compound, case, method, remark, "formation energy of the added H (relative to H2 at 0 K, uncorrected) [eV]"
polar Pca2_1 Hf0.5Zr0.5O2(001) slab between the (110) faces of two molybdenum electrodes shorted together, "8 cation planes, ordered alloy, bcc Mo in-plane strained to the film, abrupt interfaces and one domain, polarization from a cubic fluorite reference pointing toward the top interface, single H atom inserted between cation planes 6 and 7 from the bottom, one per 79 Å², neutral", RPBE on r2SCAN+rVV10 geometries, not checked against measurements; includes a change in the film far from the defect, 1.33